- TaF4 (I4/mmm): LDA (VWN) density of states within about 0.2 eV of the Fermi level 0.572 states/eV per atom
- Al1 Cu3 Ga2 (P4/mmm, no. 123), constrained to the Ni₃Ga₂Al lattice: SCAN density of states within about 0.2 eV of the Fermi level 0.300 states/eV per atom
- N2 Zr3 (R3̄m, no. 166), uniaxial [11̄00] strain of +1.2%: DFT-LDA density of states within about 0.2 eV of the Fermi level 0.522 states/eV per atom
- Ge5 Si1 Sn4 (Imm2, no. 44), biaxial ε∥ = -2%, (010) plane: DFT-LDA density of states within about 0.2 eV of the Fermi level 0.063 states/eV per atom, energy relative to the unstrained cell 7.935 meV/atom, mean in-plane stress, positive in tension -2.471 GPa
- N1 Pt1 Sr2 Zn1 (P4/mmm, no. 123), constrained to the Sr₂NiZnN lattice: rev-vdW-DF2 (remark: doubtful) density of states within about 0.2 eV of the Fermi level 0.615 states/eV per atom
- C1 Ta2 Zr1 (P6₃/mmc, no. 194): r²SCAN density of states within about 0.2 eV of the Fermi level 0.896 states/eV per atom
- Al1 La2 Y1 (P4mm, no. 99): TPSS density of states within about 0.2 eV of the Fermi level 1.126 states/eV per atom, mean Fermi velocity 2.714 10⁵ m/s
- Cu4 Li1 Nb1 (F4̄3m, no. 216): MS1 density of states within about 0.2 eV of the Fermi level 0.632 states/eV per atom
- Mo1 Nb2 Ti1 (Fm3̄m, no. 225): r²SCAN density of states within about 0.2 eV of the Fermi level 1.479 states/eV per atom, mean Fermi velocity 4.450 10⁵ m/s, Drude plasma energy (mean over directions) 7.526 eV, resistivity times mean free path, ρλ (mean over directions) 4.549 10⁻¹⁶ Ω m²
- CuPt-type PdAg: optB88-vdW density of states within about 0.2 eV of the Fermi level 0.484 states/eV per atom, mean Fermi velocity 6.463 10⁵ m/s, Drude plasma energy (mean over directions) 6.218 eV, Drude plasma energy (in the basal plane) 6.403 eV, Drude plasma energy (along c) 5.829 eV, resistivity times mean free path, ρλ (mean over directions) 9.347 10⁻¹⁶ Ω m²
- V4IrAu (P4/mmm): r²SCAN density of states within about 0.2 eV of the Fermi level 1.454 states/eV per atom
- Fe7 Mn2 (P3̄1m, no. 162): r²SCAN (remark: not the ground state; doubtful) density of states within about 0.2 eV of the Fermi level 1.569 states/eV per atom
- Mo2 Nb1 Ti1 (Fm3̄m, no. 225): optB88-vdW density of states within about 0.2 eV of the Fermi level 1.038 states/eV per atom, mean Fermi velocity 5.236 10⁵ m/s
- Cu2 Ge1 Hg1 S2 Te2 (Fmm2, no. 42), biaxial ε∥ = +0.8%, (010) plane: r2SCAN+SOC density of states within about 0.2 eV of the Fermi level 0.066 states/eV per atom, energy relative to the unstrained cell 1.061 meV/atom, mean in-plane stress, positive in tension 0.862 GPa
- Ca1 Hf2 Ir2 (I4/mmm, no. 139): rSCAN density of states within about 0.2 eV of the Fermi level 0.634 states/eV per atom
- C1 Ge1 Si6 (Amm2, no. 38): r²SCAN density of states within about 0.2 eV of the Fermi level 0.066 states/eV per atom